formula & system & method & result \\
\hline
Ag substituting for Cu at the Σ5 (210)[001] symmetric tilt grain boundary in fcc Cu & one Ag atom per 0.14 nm² of boundary, pulled along its normal at 0 K with the lateral lattice held, 30-site bicrystal 3.6 Å across at its narrowest with boundaries 12 Å apart, strain counted from the clean bicrystal's length, tension positive & RPBE & normal stress (at 0% strain) -4.2 GPa; normal stress (at 3% strain) 0.4 GPa; normal stress (at 6% strain) 4.2 GPa; normal stress (at 9% strain) 7.1 GPa; normal stress (at 12% strain) 9.4 GPa; normal stress (at 15% strain) 10.9 GPa \\
interstitial C at the Σ7 (321)[-111] symmetric tilt grain boundary in bcc W & one C atom per 0.38 nm² of boundary, pulled along its normal at 0 K with the lateral lattice held, 60-site bicrystal 5.5 Å across at its narrowest with boundaries 13 Å apart, strain counted from the clean bicrystal's length, tension positive & DFT (PBEsol) & normal stress (at 0% strain) -2.5 GPa; normal stress (at 3% strain) 10.4 GPa; normal stress (at 6% strain) 20.4 GPa; normal stress (at 9% strain) 28.6 GPa; normal stress (at 12% strain) 34.5 GPa; normal stress (at 12.75% strain) 28.3 GPa \\
pristine CsCl-type IrAl crystal & tension normal to (112) at 0 K, lateral lattice fixed, no shear, smallest cell so no slip is possible, tensile stress positive & RPBE & normal stress (at 18% strain) 28.0 GPa; normal stress (at 21% strain) 29.0 GPa; normal stress (at 24% strain) 29.5 GPa; normal stress (at 27% strain) 29.6 GPa; normal stress (at 28.5% strain) 29.7 GPa; normal stress (at 29.25% strain) 29.7 GPa \\